Computed values

Compound; Space group; Case; Theory; Remark; Net magnetic moment [μB per atom]
TiMn2Ga3; Cmmm; (100) surface, 7.6 Å film; DFT-r2SCAN; doubtful; 1.01
manganese aluminum silicide (Mn2AlSi); I4/mmm, #139; (100) facet, 3.7-Å-thick slab; AM05; -; 1.50
NiPt intermetallic; -; (001)-oriented film, around 8 angstroms thick, outermost nickel swapped out for ruthenium; DFT (LDA); doubtful; 0.00
UO2Br; Cmcm, #63; -; rev-vdW-DF2+U; -; 0.25
NiCl2; P63mc; -; TASK; -; 0.67
samarium titanium germanide (SmTiGe); I4/mmm, #139; -; DFT-r2SCAN; doubtful: the cell isn't fully relaxed; 2.37
cesium sodium chromium fluoride (Cs2NaCrF6); Fm-3m, #225; -; DFT-PBEsol; -; 0.30
(100)-oriented Sr2MnO3Cl surface; P4/nmm, #129; 7.7-Å-thick slab; DFT-HSE06; -; 0.57